DFT results

crystal; symmetry; case; theory; remark; result
amorphous In-Ga-Zn oxide (In:Ga:Zn = 1:1:2); -; O atom (bonded to 2 In and 1 Ga at 1.82 to 2.09 Å), defect-free, quenched sample 5; r2SCAN with semicore states; "such values missed their lab check; a learned potential made the glass"; C_Q (e²qQ/h) of ¹⁷O 5.40 MHz
pristine p(2×2)-reconstructed Ge(100) with buckled dimers; -; "surface Ge atom (bonded to 3 Ge, and to B of the adsorbate; 0.4 Å below the adsorbate-free surface's top heavy atom) beside reacted BCl3 (split into BCl2 (on Ge) and Cl (on Ge)), coverage 0.78 per nm²"; r2SCAN+rVV10; other products may be lower; "shortest Ge–Ge bond length 2.45 Å; longest Ge–Ge bond 2.52 Å; interatomic distance of the Ge-B bond (substrate to adsorbate) 2.05 Å"
elementary step Al(C2H5)Cl2* + * → AlCl2* + C2H5* on Al-terminated RuAl(100); -; -; harmonic transition-state theory on optB88-vdW//rev-vdW-DF2; the same calculation in rev-vdW-DF2 missed its lab check on barriers; "log10 of the forward rate constant in s⁻¹ at 200 °C 2.1; log10 of the forward rate constant in s⁻¹ at 300 °C 3.9; log10 of the forward rate constant in s⁻¹ at 400 °C 5.2; log₁₀(k_−1/s⁻¹), reverse step, per site with θ = 1 for each reacting adsorbate, T = 300 °C 8.9; base-10 logarithm of the reactive sticking coefficient at 300 °C 0.0"
bare Mo(110) surface; -; ordered monolayer of the phosphonic acid C11H23O3P (R-PO(OH)2 → RPO3H* + ½ H2, R = undec-10-enyl), 4.09 molecules per nm², 2 per cell; rev-vdW-DF2; this kind of calculation missed its lab check; z_max(molecules) − z_max(uncoated surface), excluding H atoms 13.4 Å
clean Ru(0001) surface; -; "reaction SiH3(nBu) → C4H11Si* + H* (by C-H scission; SiH3(nBu) = butylsilane), 1.01 nm² cell, gas at 10 Pa"; transition-state theory on r2SCAN+rVV10; "this method missed its lab check on sticking probabilities; other bonds change too; with estimated vibrations"; "log10(net TOF / s⁻¹) at 150 °C, without competing reactions 4.4; log10(net TOF / s⁻¹) at 250 °C, without competing reactions 4.4; log10(net TOF / s⁻¹) at 350 °C, without competing reactions 4.4; log10(net TOF / s⁻¹) at 450 °C, without competing reactions 4.3"
amorphous AlOF; -; ligand transfer F* + SiHCl(CH3)2 → Cl* + SiHF(CH3)2, which hands Cl to a top Al atom (originally bonded to 4 F and 2 O), 1.39 nm² cell; ωB97M-V//r2SCAN+rVV10; "r2SCAN+rVV10 missed its lab check on barriers; one site of one small amorphous model; the starting site has a lower form"; "activation barrier relative to the adsorbed state 1.09 eV; transition state energy with respect to the separated reactants 0.30 eV; barrier for the reverse step, starting from the adsorbed products 1.55 eV; Ea,overall (largest rise from any state to a later one, incl. desorption) 1.15 eV"
reaction CO2* → CO* + O* on Al/Ni-terminated NiAl(110) precovered with 8.5 CO per nm²; -; 0.94 nm² cell; rev-vdW-DF2; the surface itself rearranges; "oxygen-carbon distance in the activated complex (bond being broken) 1.75 Å; imaginary frequency of the transition state (magnitude, rigid slab) 213 cm^-1; net Bader charge of the adsorbate at the transition state -1.59 e; ZPE difference between transition state and initial state -0.06 eV"
tetragonal HfO2 in P42/nmc with Y at 12.5% and Ce at 6.25% of the cation sites and O vacancies at 3.12% of the O sites for charge neutrality; -; stress-free, one quasi-random Hf26Y4Ce2O62 cell; LDA; the tetragonal cell is distorted, and is tetragonal only on average; "smallest pseudocubic lattice constant 5.067 Å; intermediate axis length of the pseudocubic unit cell 5.071 Å; max(apc, bpc, cpc) 5.111 Å"
CH2C on the Mo/Si-terminated (110) surface of tetragonal MoSi2; -; -; r2SCAN+rVV10//rev-vdW-DF2; the same calculation in rev-vdW-DF2 missed its lab check; reaction energy of formation from gaseous CH4 and gaseous H2 1.71 eV
underdense amorphous InGaZnO4 of density 5.53 g/cm³; -; "O atom (bonded to 2 In, 1 Ga and 1 Zn; 3.24 Å from the defect) at interstitial H (charge -1; as a hydroxyl; nearest metals Zn at 2.5 Å, Zn at 2.5 Å, In at 2.6 Å, Ga at 2.7 Å and Ga at 2.9 Å)"; HSE06 on r2SCAN geometries; "such values missed their lab check; a learned potential made the glass; metals trap two of the electrons, and in HSE06 such forms are almost never as stable as charge +1"; C_Q (e²qQ/h) of ¹⁷O 2.93 MHz
neutral Zn atom interacting with a neutral W atom in vacuum; -; lowest electronic state found, relative to the separate atoms; scalar-relativistic r2SCAN; not checked against measurements; "potential energy of interaction with the atoms 0.35 Å apart 7797.1 eV; potential energy of interaction with the atoms 0.4 Å apart 5257.5 eV; potential energy of interaction with the atoms 0.45 Å apart 3676.6 eV; potential energy of interaction with the atoms 0.5 Å apart 2639.8 eV; potential energy of interaction with the atoms 0.6 Å apart 1406.1 eV; potential energy of interaction with the atoms 0.7 Å apart 762.9 eV"
neutral Zr atom interacting with a neutral Tl atom in vacuum; -; lowest electronic state found, spin-unrestricted; scalar-relativistic CCSD(T); "less sure, as one determinant describes the pair poorly; unlike r2SCAN's"; "difference between the numbers of majority- and minority-spin electrons at 2.2 Å 1; difference between the numbers of majority- and minority-spin electrons at 2.6 Å 3"
H/Ge(001)-(2×1); -; reaction SiCl2(g) + H* → SiHCl2* (insertion in a surface bond) at a surface Sn atom next to Ge, 2.56 nm² cell; transition-state theory on ωB97M-V//r2SCAN+rVV10; not checked against measurements; "log10 of the gas-surface reaction rate in s⁻¹ per free site at a reactant gas pressure of 1 Torr and 300 °C 0.5; log10 of the gas-surface reaction rate in s⁻¹ per free site at a reactant gas pressure of 1 Torr and 400 °C 0.7; log10 of the gas-surface reaction rate in s⁻¹ per free site at a reactant gas pressure of 1 Torr and 500 °C 0.8; log₁₀ of the first-order rate constant for reaction from the adsorbed state, in s⁻¹, at 300 °C 7.0; log₁₀ of the first-order rate constant for reaction from the adsorbed state, in s⁻¹, at 400 °C 7.9; log₁₀ of the first-order rate constant for reaction from the adsorbed state, in s⁻¹, at 500 °C 8.5"
aluminum interstitial in amorphous In2O3; -; charge +3, mean over cells; r2SCAN; a learned potential made the glass; "QTAIM charge of Al at the transition state of migration 2.54 e; total spin moment at the transition state (TS) of the hop 0 μ_B; NN distance of Al (migration transition state, TS) 1.73 Å; transition-state strain energy of the glass matrix for migration 6.21 eV"
gas-phase dissociative ionization e⁻ + c-C5H10 → C5H9 (SMILES [CH]1CCCC1) + H⁺ + 2 e⁻; -; parent molecule: cyclopentane; ωB97M-V//ωB97X-D3(BJ); -; thermochemical reaction threshold ΔE(0 K) 17.51 eV
α-cristobalite SiO2(101) with 4.9 single silanols per nm²; -; "C atom (in C4H10AlO; bonded to H, O and 2 C) of the adsorbed product of the step O-H* + AlMe2(OiPr) → O-AlMe(OiPr)* + CH4, coverage 0.61 per nm²"; PBEsol ΔSCF on r2SCAN+rVV10 geometries; "not checked against measurements; the product may have lower forms"; C 1s binding energy shift relative to C bonded to H, O and 2 C in gas-phase AlMe2(OiPr) -0.20 eV
2H-MoS2; P6_3/mmc, hexagonal; As substituting for S; DD-RSH-CAM; "may be too deep; this method missed its lab check"; "charge-state transition level (0/-1) referenced to the VBM 0.14 eV; charge-state transition level (0/-1) under the CBM 1.33 eV"
complexation equilibrium [Cu(C3H2O4)(H2O)3](aq) + C3H2O4²⁻(aq) ⇌ [Cu(C3H2O4)2(H2O)]²⁻(aq) + 2 H2O; -; ligand, in any protonation state: malonate; PBE0-D3(BJ)/SMD//B3LYP-D4 with no outer waters; "the same calculation in ωB97M-V/SMD missed its lab check; the method's mean absolute error on like measurements is 8.8 log units"; base-10 logarithm of the binding constant K at 25 °C 12.6
gas-phase reaction Cr(vtms)(CO)5 → Cr(vtms)(CO)4 + CO; -; vtms: vinyltrimethylsilane; ωB97M(2)//PBE0-D3(BJ); this method missed its lab check; reaction enthalpy for bond cleavage at 298 K 130.6 kJ/mol
reaction AlH(acac)* → Al(acac)* + H* on Co(0001); -; acac: acetylacetonate; RPBE//rev-vdW-DF2; the top lies below the separated reactants or products; energy barrier for the surface reaction from the adsorbed initial state -0.03 eV
the gas-phase reaction Al(C2H5)2F → Al(C2H5)(CH2)F + CH3; -; -; CCSD(T)//PBE0-D3(BJ); not checked against measurements; molar reaction enthalpy at 298 K 337.9 kJ/mol
Si(110) slab with the remaining surface sites capped by H atoms; -; reaction Si2Cl6(g) → Si2Cl5* + Cl* (dissociative adsorption) at two bonded surface atoms (bare Si and bare Si), 1.25 nm² cell; transition-state theory on rev-vdW-DF2//r2SCAN+rVV10; r2SCAN+rVV10 missed its lab check on barriers; "log10 of the first-order rate constant in s⁻¹ for barrier crossing from the adsorbed state at 800 °C 10.7; log10 of the first-order rate constant in s⁻¹ for barrier crossing from the adsorbed state at 1000 °C 10.9"
RhSi; Pnma, orthorhombic; Rh monovacancy; RPBE + transition-state theory with r2SCAN vibrations; "the same calculation in r2SCAN missed its lab check on diffusion in compounds; a lower path may exist"; lg D of the migrating defect in the [100] direction (a axis), D in cm² s⁻¹, 300 °C -21.7
amorphous indium gallium zinc oxide with an atomic ratio of In:Ga:Zn = 1:2:1; -; "Ga atom (neighbours O at 1.80, 1.85, 1.85 and 1.93 Å; nearest metal In at 2.92 Å; 2.48 Å from the defect) at an O vacancy (charge +2; the missing O was bonded to 1 In and 2 Ga; nearest metals Ga at 2.1 Å, In at 2.4 Å, Ga at 2.5 Å, Ga at 3.2 Å and Ga at 3.4 Å)"; r2SCAN ΔSCF; "not checked against measurements; a learned potential made the glass; without the cell's charged background, about 0.2 eV higher per unit of positive charge"; Ga 2p chemical shift in binding energy, referenced to the average of all Ga sites in the defect-free film 0.47 eV
gaseous gallium trifluoride (GaF3); -; "F atom (bonded to Ga; one of 3 alike), isolated molecule"; r2SCAN on r2SCAN+rVV10 geometries; -; "Bader charge on F in the ground state -0.68 e; Q_Bader of F (final state, incl. core-hole charge) 0.07 e"
SiBr2I* → SiBrI* + Br* on Si-terminated TiSi(210) (b < c < a); -; -; harmonic transition-state theory on optB88-vdW//rev-vdW-DF2; "the same calculation in rev-vdW-DF2 missed its lab check on barriers; the saddle is mainly another motion than the bond's breaking"; "log10 of the forward rate constant in s⁻¹ at 200 °C 11.9; log10 of the forward rate constant in s⁻¹ at 300 °C 12.0; log10 of the forward rate constant in s⁻¹ at 400 °C 12.1; log₁₀(k_−1/s⁻¹), reverse step, per site with θ = 1 for each reacting adsorbate, T = 300 °C 9.4"
surface reaction CH3C(O)O_ads → CH2C(O)O_ads + H_ads on single-crystal Ir(111); -; -; rev-vdW-DF2; not checked against measurements; energy change of the surface reaction, each species adsorbed on its own 0.40 eV
AlMe3 adsorbed on fluorinated hexagonal La2O3(0001), with 15.0 F per nm²; -; coverage 0.83 per nm², intact; HSE06-D3//r2SCAN+rVV10; "not checked against measurements; one of several forms of this termination; the surface is metastable, as it has a lower form"; ΔE_ads relative to ½ Al2(CH3)6(g) -0.99 eV
the gas-phase dissociative ionization e⁻ + BH3(OH2) → BH2(OH2) + H⁺ + 2 e⁻; -; -; r2SCAN-D4//ωB97X-D3(BJ); not checked against measurements; thermochemical reaction threshold ΔE(0 K) 17.77 eV
gaseous GeMe(OMe)2; -; name: dimethoxo(methyl)germanium; ωB97X-D3(BJ); -; energy of zero-point vibrations 3.283 eV
(010)-oriented NiSi (Pnma axes, b shortest) with 0.9 hydrogen atoms per square nanometer adsorbed on its previously bare surface; -; 1.13 nm² cell; r2SCAN+rVV10; the starting surface has a lower form; "surface work function 4.80 eV; ΔΦ relative to the unmodified surface 0.01 eV"
pre-reaction complex for Mo(CO)5 + SiH3NHSiH3 → MoH(N(SiH3)2)(CO)5 in the gas phase; -; "singlet; second reactant: a molecular model of an imide bridge; surface modeled: silicon nitride"; r2SCAN-D4//ωB97X-D3(BJ); not checked against measurements; relative enthalpy ΔH at 298 K (isolated reactants taken as zero) -94.2 kJ/mol